δ-TaON, temperature: 600 K by DFT-r2SCAN => phonon thermal conductivity in the a direction inside one 100 nm grain 5.3 W/m·K, lattice thermal conductivity along the b axis within a single 100 nm grain 5.3 W/m·K, intragranular κ_lat along the c axis (grain size 100 nm) 1.8 W/m·K
Sr2AuN in Cmcm by r2SCAN with spin–orbit coupling (remark: The undoped crystal's own electrons and holes change the coefficient by 10 μV/K or more up to 10²⁰ per cm³ at 300 K, up to 10²⁰ at 600 K and up to 10²¹ at 900 K, and the second set's often at heavier doping and lower temperature too. Those values, of which some even have their sign reversed, hang on the gap, and on giving electrons and holes the same relaxation time. r2SCAN can close a real gap. HSE06 gives these bands a gap of 0.05 eV) => undoped Seebeck coefficient at 300 K in the density-of-states scattering model -43 μV/K, undoped Seebeck coefficient at 600 K in the density-of-states scattering model -65 μV/K, undoped Seebeck coefficient at 900 K in the density-of-states scattering model -89 μV/K
LaAl(BO3)2 in R-3, temperature: 600 K by DFT-r2SCAN => lattice thermal conductivity 3.1 W/m·K, κ_lat without phonon-isotope scattering 3.1 W/m·K, lattice thermal conductivity at a grain size of 100 nm 2.7 W/m·K, lattice heat diffusivity 0.93 mm²/s, constant-volume volumetric heat capacity ρc_v 3.30 MJ/(m³ K), Cv-weighted anharmonic phonon linewidth as % of frequency 5.0
BaCu2O4 in I4_1/a, CB electrons by HSE06 with spin–orbit coupling (remark: The electrons are so heavy that they may hop rather than move in bands, which the calculation assumes) => S at carrier concentration 1e+18 cm⁻³ and T = 900 K -884 μV/K, S at carrier concentration 1e+19 cm⁻³ and T = 900 K -686 μV/K, S at carrier concentration 1e+20 cm⁻³ and T = 900 K -488 μV/K, S at carrier concentration 1e+21 cm⁻³ and T = 900 K -288 μV/K
Ag4(SO4)Te in P2_13 by DFT-r2SCAN => electronic dielectric constant 6.35, ionic dielectric constant 5.18, refractive index 2.52, optical birefringence 0.000, reflectance in the transparent region below the gap 0.186, electronic polarizability 25.5 Å³ per formula unit
Ba2LuFeO6 in Fm-3m by r2SCAN+U => calculated direct gap Eg^dir 1.23 eV
BaAl(BO3)F2 in P-62c, temperature: 300 K by DFT-r2SCAN => κ_lat (a axis) 3.2 W/m·K, b-direction phonon thermal conductivity kph 3.2 W/m·K, κph ∥ c 2.7 W/m·K
niter (KNO3), hole-type charge carriers by r2SCAN with spin–orbit coupling (remark: The holes are so heavy that they may hop rather than move in bands, which the calculation assumes) => S at carrier concentration 1e+18 cm⁻³ and T = 300 K 772 μV/K, S at carrier concentration 1e+19 cm⁻³ and T = 300 K 573 μV/K, S at carrier concentration 1e+20 cm⁻³ and T = 300 K 375 μV/K, S at carrier concentration 1e+21 cm⁻³ and T = 300 K 180 μV/K
Sr2NdBiO6 in P2_1/c by DFT-r2SCAN (remark: 4f levels left out) => distance to the convex hull 0.0 meV per atom, density 6.65 g cm⁻³, formation enthalpy with spin-orbit coupling -2.543 eV/atom
HoVO4 in I4_1/amd, hole-type charge carriers by r2SCAN with spin–orbit coupling => maximum power factor per unit relaxation time (PF/τ) at 300 K 15 ×10¹⁰ W/(m K² s), maximum power factor per unit relaxation time (PF/τ) at 600 K 39 ×10¹⁰ W/(m K² s), maximum power factor per unit relaxation time (PF/τ) at 900 K 53 ×10¹⁰ W/(m K² s)
YSe2 in P21/c, electrons by HSE06 with spin–orbit coupling => S at carrier concentration 1e+18 cm⁻³ and T = 300 K -372 μV/K, S at carrier concentration 1e+19 cm⁻³ and T = 300 K -188 μV/K, S at carrier concentration 1e+20 cm⁻³ and T = 300 K -54 μV/K
Ca5MgTe6 in C2/m by r2SCAN+rVV10 => root-mean-square displacement of tellurium atoms along a at 298 K 0.102 Å, root mean square displacement (RMSD) of Te along the crystallographic b axis at 298 K 0.101 Å, u_rms,∥c(Te, 298 K) 0.102 Å
ZnIn3AsSe4 in P1, holes by HSE06 with spin–orbit coupling => S at carrier concentration 1e+18 cm⁻³ and T = 600 K 598 μV/K, S at carrier concentration 1e+19 cm⁻³ and T = 600 K 401 μV/K, S at carrier concentration 1e+20 cm⁻³ and T = 600 K 218 μV/K, S at carrier concentration 1e+21 cm⁻³ and T = 600 K 85 μV/K
CaBiO3 in R3 by DFT-r2SCAN (remark: signs depend on the cell's orientation) => nonlinear optical coefficient d33 21.2 pm/V, nonlinear optical coefficient d11 -6.98 pm/V, nonlinear optical coefficient d22 -5.18 pm/V, nonlinear optical coefficient d31 -3.03 pm/V
TbCrO4 in I4_122 by r2SCAN+U and HSE06 => C11 240 GPa, C12 60.6 GPa, C13 92.1 GPa, C33 327 GPa, C44 50.1 GPa, C66 15.8 GPa
SrLaCuGaO5 in Cm by DFT-r2SCAN => net magnetic moment μ 0.00 Bohr magnetons per atom
CrGeSbO6 in P4_2nm, temperature: 300 K by r2SCAN+U => lattice thermal conductivity 34 W/m·K, κ_lat without phonon-isotope scattering 35 W/m·K, lattice thermal conductivity at a grain size of 100 nm 16 W/m·K, lattice heat diffusivity 12 mm²/s, constant-volume volumetric heat capacity ρc_v 2.81 MJ/(m³ K), Cv-weighted anharmonic phonon linewidth as % of frequency 0.67
TeSe3O in P1 by r2SCAN+rVV10 and r2SCAN (remark: signs depend on the cell's orientation) => piezoelectric matrix element e11 (stress-charge form) 1.28 C m⁻², piezoelectric matrix element e12 (stress-charge form) 0.34 C m⁻², piezoelectric matrix element e13 (stress-charge form) 0.05 C m⁻², piezoelectric matrix element e14 (stress-charge form) -0.08 C m⁻², piezoelectric matrix element e15 (stress-charge form) 0.04 C m⁻², piezoelectric matrix element e16 (stress-charge form) 0.01 C m⁻²
Ga4SnO8 in C2/m by DFT-r2SCAN => ω_max 780 1/cm, average phonon frequency ⟨ω⟩ 390 1/cm, first-moment Debye temperature 748 K, maximum phonon gap 0 1/cm, zero-point vibrational energy 72.6 meV per atom, specific heat capacity at constant volume cV (T = 298 K) 0.452 kJ/(kg K)
La2ZrS5 in Pnma by DFT-r2SCAN => dominant Raman mode frequency 325 1/cm, percent area of the most intense Raman band 13, Raman efficiency of the strongest peak 380 ×10⁻⁹ per cm per sr, differential Raman cross section per unit volume summed over all lines 2800 ×10⁻⁹ per cm per sr, mean ε∞ 8.19
SrNiGe3 in I4mm by DFT-r2SCAN => resistivity temperature coefficient α at 300 K 0.36 % per K, ρ(77 K) 3.3 μΩ-cm, 8 nm wire resistivity at 300 K along the best of three axes 33 μΩ-cm, current-weighted average electron MFP ⟨ℓ⟩ at 300 K 8.2 nm, τ_Drude (300 K) 10 fs, carrier thermal conductivity at 300 K according to the Wiedemann–Franz law 36 W/m·K
Sr3Al3TaSi2O14 in P321 by DFT-r2SCAN => u_rms,∥c(Sr, 298 K) 0.081 Å, u_rms of Sr perpendicular to c at 298 K 0.083 Å, u_rms,∥c(Al, 298 K) 0.067 Å, u_rms of Al perpendicular to c at 298 K 0.072 Å, u_rms,∥c(Ta, 298 K) 0.059 Å, u_rms of Ta perpendicular to c at 298 K 0.067 Å
Mg3V2O8 in Cmce, CB electrons by r2SCAN with spin–orbit coupling (remark: The electrons are so heavy that they may hop rather than move in bands, which the calculation assumes) => S at carrier concentration 1e+18 cm⁻³ and T = 900 K -867 μV/K, S at carrier concentration 1e+19 cm⁻³ and T = 900 K -668 μV/K, S at carrier concentration 1e+20 cm⁻³ and T = 900 K -470 μV/K, S at carrier concentration 1e+21 cm⁻³ and T = 900 K -272 μV/K
ordered CuIn0.5Al0.5Se0.5S1.5 in P1, hole-type charge carriers by HSE06 with spin–orbit coupling => max. power factor/τ (Seebeck magnitude ≥ 100 μV/K, T = 300 K) 18 ×10¹⁰ W/(m K² s)
YCuHfS4 in Imma by DFT-r2SCAN => root-mean-square displacement of yttrium atoms along a at 298 K 0.098 Å, root mean square displacement (RMSD) of Y along the crystallographic b axis at 298 K 0.087 Å, u_rms,∥c(Y, 298 K) 0.096 Å, root-mean-square displacement of copper atoms along a at 298 K 0.105 Å, root mean square displacement (RMSD) of Cu along the crystallographic b axis at 298 K 0.144 Å, u_rms,∥c(Cu, 298 K) 0.114 Å
SrMgSi in Pnma by DFT-r2SCAN (remark: may be too low, without LO-TO splitting) => ω_max 301 1/cm
SrYF5 in C2/c by DFT-r2SCAN => distance to the convex hull 16 meV per atom, E_coh per atom 5.86 eV/atom, density 4.74 g cm⁻³
D019 Mg3Sn by DFT-r2SCAN => vibrational free energy at 50 K 28 meV per atom, vibrational free energy at 100 K 24 meV per atom, vibrational free energy at 200 K 4 meV per atom, vibrational free energy at 298 K -28 meV per atom, vibrational free energy at 600 K -167 meV per atom, vibrational free energy at 1000 K -412 meV per atom
HfRh3B in Pm-3m by r2SCAN with spin–orbit coupling (remark: The undoped crystal's own electrons and holes change the coefficient by 10 μV/K or more up to 10²⁰ per cm³ at 300 K, up to 10²¹ at 600 K and up to 10²¹ at 900 K, and the second set's often at heavier doping and lower temperature too. Those values, of which some even have their sign reversed, hang on the gap, and on giving electrons and holes the same relaxation time. r2SCAN usually makes a gap too narrow. HSE06 gives these bands a gap of 0.11 eV) => intrinsic σ/τ at 300 K 2.1 ×10¹⁸ per Ω m s, intrinsic σ/τ at 600 K 7.3 ×10¹⁸ per Ω m s, intrinsic σ/τ at 900 K 14 ×10¹⁸ per Ω m s
Ag2AlTe3 in Cc by r2SCAN+rVV10 => average phonon frequency of the Ag atoms 89 1/cm, average phonon frequency of the Al atoms 268 1/cm, average phonon frequency of the Te atoms 105 1/cm
PtAs2 in Pa-3, at 300 K by DFT-r2SCAN => third-order anharmonic force in classically sampled thermal configurations as a percent of the harmonic force 12, four-phonon scattering as a percentage of all scattering of heat-carrying phonons 2, 100 × κC/(κP + κC) 0.00
AlTi3N4 in Pm-3m, N 1s core level, reference: TiN, in space group 225 by DFT-r2SCAN => binding energy EB (EF = 0) 397.47 eV, core-level ΔEb 0.30 eV, initial-state contribution to the core-level shift 0.13 eV, screening contribution to the core-level shift 0.16 eV